## hydroxylated monoclinic HfO2(-111) surface with 2.3 terminal and 2.3 bridging OH groups per nm², reaction O-H* + MoCl5 → O-MoCl4* + HCl (with that O pulled off the surface), 1.31 nm² periodic slab, gas held at 10 Pa
transition-state theory on optB88-vdW//r2SCAN+rVV10 results
remark: r2SCAN+rVV10 missed its lab check on sticking probabilities; a lower path may exist; includes a rearrangement of the surface; other bonds change too; with estimated vibrations
common logarithm of the net per-site reaction rate in s⁻¹ at 150 °C, competition from other reactions ignored: -2.6
common logarithm of the net per-site reaction rate in s⁻¹ at 250 °C, competition from other reactions ignored: 0.4
common logarithm of the net per-site reaction rate in s⁻¹ at 350 °C, competition from other reactions ignored: 2.4
common logarithm of the net per-site reaction rate in s⁻¹ at 450 °C, competition from other reactions ignored: 3.7

## clean (111) surface of copper, reaction Al(iBu)3 → C12H26Al* + H* (by C-H scission; Al(iBu)3 = triisobutylaluminium) at a full inhibitor layer of aniline (bound by aniline → C6H6N* + ½ H2; 5.4 per nm²), less one molecule per cell,, 1.48 nm² periodic slab, gas held at 10 Pa
transition-state theory on r2SCAN+rVV10 results
remark: not checked against measurements; assumes that the H is carried off; with estimated vibrations
common logarithm of the net per-site reaction rate in s⁻¹ at 150 °C, competition from other reactions ignored: -11.3
common logarithm of the net per-site reaction rate in s⁻¹ at 250 °C, competition from other reactions ignored: -9.6
common logarithm of the net per-site reaction rate in s⁻¹ at 350 °C, competition from other reactions ignored: -8.4